formula & space group & case & theory & remark & result \\
\hline
Si & - & Cu$_{\mathrm{i}}$–Zn$_{\mathrm{Si}}$ complex, charge +1, spin 1, about C3v symmetry, nucleus: Si with 1 Zn at 2.27 Å and 3 Si at 2.33 Å, 4.11 Å from the atom with the most spin & DD-PBE0 on HSE06 geometries & the ground state is unsure; probably depends on the cell's size; the isotropic part lacks core polarization & ²⁹Si Fermi contact term 4.54 MHz; silicon-29 dipolar hyperfine coupling constant (A∥ − A$_{iso}$)/2 0.87 MHz \\
Ir & Fm$\bar{3}$m, no. 225 & freestanding (110) thin film (t = 3 nm), 22-layer slab at 300 K, current in the [001] direction & PBEsol + non-self-consistent spin-orbit coupling on rescaled r2SCAN geometries & not checked against measurements & ballistic electrical conductance per unit transverse length 40.8 G₀/nm; ballistic conductance per unit area 1.06 ×10¹⁵ S/m²; ballistic conductance per area normalized to the bulk value 0.545; bulk-normalized conductivity (CRTA, same τ as bulk) 0.304 \\